DFT results

SnGeTe$_{2}$ (C2, No. 5), neutral Te-on-Ge antisite (site 1 of 3), 36-atom cell, chemical potentials of the pure elements | vdW-DF-C09 (remark: doubtful: it includes the strain energy of another functional's geometry) | E$_{f}$: 0.84 eV
BaMg$_{6}$Ag$_{4}$ (P$\bar{6}$m2, No. 187) | vdW-DF3-opt1 (remark: doubtful: it includes the strain energy of another functional's geometry) | ΔH$_{f}$: -0.22 eV/atom
In6P2As3Sb (P3m1) | HSE06 hybrid DFT | near-Fermi-level density of states (DOS, window half-width ≈ 0.4 eV): 0.389 states/eV per atom
Mn$_{2}$CoRh$_{5}$Al$_{8}$ (I4/mmm, No. 139) | r2SCAN meta-GGA (remark: doubtful: it includes the strain energy of another functional's geometry) | energy of mixing ΔE$_{mix}$ (reference states: MnCo$_{3}$Al$_{4}$ and MnRh$_{3}$Al$_{4}$, both in space group P4/mmm): 8.862 meV per atom
GeSiC (P1, No. 1), neutral Si-on-C antisite (site 4 of 4), supercell of 48 atoms | r2SCAN meta-GGA | mean outward displacement of first-shell atoms from the defect site: 0.265 angstrom | maximum host-atom displacement Δr$_{max}$: 0.296 angstrom
BaHBr$_{2}$ (P2/m, No. 10) | PET-MAD-S 1.6 (machine-learned potential) | B$_{0}$: 26 GPa
Nb5V (C2/m), (010) surface, 13.6 Å film | HSE06 hybrid DFT | near-Fermi-level density of states (DOS, window half-width ≈ 0.2 eV): 1.093 states/eV per atom
GaAl$_{5}$P$_{6}$ (R3, No. 146), Pb-on-Al substitution (site 2 of 3), substitution level 1/20 | DFT (PBEsol) (remark: doubtful: the k-mesh, or the interpolation on it, may be too coarse) | total spin magnetic moment of the cell: 0.258 μ_B | maximum atom-resolved spin moment: 0.028 μ_B
MgZr2 (C2/m), (10-11) surface, 5.5 Å film | DFT (PBEsol) | surface energy σ: 1.36 J/m²
Zr$_{6}$B$_{3}$N$_{2}$ (C2/m, No. 12) | MS-B86bl | near-Fermi-level density of states (DOS, window half-width ≈ 0.4 eV): 0.416 states/eV per atom
ScHfIrCo (F$\bar{4}$3m, No. 216) | DFT (PBEsol) | net magnetization: 0.22 μ_B/atom
Sr$_{4}$Zn$_{3}$Ge (Pmm2, No. 25), neutral vacant Zn site (site 1 of 3), 32-atom cell, chemical potentials of the pure elements | vdW-DF (remark: doubtful: it includes the strain energy of another functional's geometry) | E$_{f}$: 1.08 eV
Sc$_{3}$GaAl$_{2}$N$_{6}$ (P$\bar{3}$m1, No. 164), neutral Al-on-Ga antisite, 48-atom cell, chemical potentials of the pure elements | N12 (remark: doubtful: it includes the strain energy of another functional's geometry) | E$_{f}$: -1.98 eV
L13 Pt$_{3}$Cu, neutral Cu-on-Pt antisite (next to 2 Cu and 10 Pt), platinum-rich, 32 atoms/cell | DFT (PBEsol) | E$_{f}$: 0.60 eV
Zn8S4Se3Te (Pmm2), neutral Se vacancy (site 1 of 2), 32-atom cell | r2SCAN meta-GGA | calculated largest gap near E$_{F}$: 1.526 eV | calculated occupied-unoccupied gap: 1.526 eV
Sc$_{8}$SiAs$_{3}$Te$_{4}$ (R$\bar{3}$m, No. 166), S-on-Te substitution (site 1 of 2), substitution level 1/8 | r2SCAN meta-GGA | lattice constant a: 7.935 angstrom | unit-cell parameter c: 19.82 angstrom | mean dopant-site bond length (CN = 6): 2.830 angstrom | relative change in volume per atom: -1.967 %
CaCuBi (F-43m), (110) surface, 9.3 Å film | r2SCAN meta-GGA | electron affinity: 3.12 eV
Ni$_{3}$Ge(100) surface (I4/mmm, No. 139), t$_{film}$ = 3.6 Å | r2SCAN meta-GGA | workfunction: 4.75 eV
MgY$_{3}$Ag$_{4}$ (P4/mmm, No. 123) | r2SCAN+SOC | near-Fermi-level density of states (DOS, window half-width ≈ 0.4 eV): 0.677 states/eV per atom
TiMnIr$_{2}$Co$_{2}$Al$_{2}$ (P$\bar{4}$m2, No. 115), neutral Co-on-Ti antisite, 32-atom cell, chemical potentials of the pure elements | SCAN+rVV10 (remark: doubtful: it includes the strain energy of another functional's geometry) | E$_{f}$: 2.45 eV
Ta$_{4}$Nb$_{4}$Cr$_{12}$Co$_{3}$Ni (C2/m, No. 12) | DFT (PBEsol) | mean Co–neighbor distance (6 nearest neighbors): 2.453 angstrom | mean Ni–neighbor distance (6 nearest neighbors): 2.466 angstrom
Pd2AuTe6 (P-31m), neutral Pd-on-Te antisite, 27-atom cell | r2SCAN meta-GGA | mean outward displacement of first-shell atoms from the defect site: -0.104 angstrom | maximum host-atom displacement Δr$_{max}$: 0.426 angstrom
TiMo$_{2}$Al (F$\bar{4}$3m, No. 216) | HSE06 hybrid DFT | near-Fermi-level density of states (DOS, window half-width ≈ 0.2 eV): 0.875 states/eV per atom | Fermi velocity averaged over the Fermi surface: 2.941 10⁵ m/s
Ni$_{5}$Co$_{5}$Cu (Cm, No. 8) | HSE06 hybrid DFT (remark: doubtful: it includes the strain energy of another functional's geometry) | energy of mixing ΔE$_{mix}$ (reference states: Ni$_{5}$Cu$_{6}$ and Ni$_{5}$Co$_{6}$, both in space group C2/m): 7.802 meV per atom